DFT results

When the etch step (*Ge)2(*GeCl)SiCl + Cl(g) → (*Ge)(*GeCl)SiCl2 + *Ge• (Cl• breaking the Si-Ge back bond, from the Si side; Ge in place of three of the site's Si neighbours) on Si(100)-(2×1):Cl with one Cl on each dimer atom (simulation cell with a 1.18 nm² cross-section parallel to the surface) is calculated with rev-vdW-DF2//r²SCAN+rVV10 (remark: not checked against measurements; without the halogen atom's spin-orbit coupling), the adsorption energy before reaction (negative if bound) is -0.39 eV.